crystal, case, method, remark, result
intermediate on the gas-phase ligand-exchange pathway RhCl3 + Al(N(CH3)2)3 -> Rh(N(CH3)2)Cl2 + Al(N(CH3)2)2Cl, "S = 0, new bonds formed and old bonds not yet broken", PW6B95-D3(BJ)//ωB97X-D3(BJ), not checked against measurements; a ground state's spin is unsure, ΔH_298 with respect to the isolated reactants -359.2 kJ mol⁻¹
"tetragonal ZrO2 in P42/nmc with Ca at 3.12% of the cation sites, compensating O vacancies at 1.56% and non-compensating O vacancies at 3.12% of the O sites", "no applied stress, one SQS realization with cell contents Zr31CaO61", HSE06 on r2SCAN+rVV10 geometries, not checked against measurements, calculated band-gap energy (counting any defect levels) 1.74 eV